Simulation summary

compound	case	functional	remark	C 1s XPS chemical shift vs. gas-phase Al(CH3)3 (its C bonded to 3 H and Al) [eV]
amorphous SiO<sub>2</sub> surface with OH at an areal density of 4.1 nm⁻²	C atom (in C2H6Al; bonded to 3 H and Al; one of 2 alike) of reacted AlMe3 (split into C2H6Al (on O) and CH3 (on Si)), coverage 0.69 × 10¹⁴ cm⁻²	PBEsol ΔSCF on r2SCAN+rVV10 geometries	not checked against measurements; one small patch, and a learned potential made the glass; the surface is metastable, as it has a lower form; other products may be lower	-0.65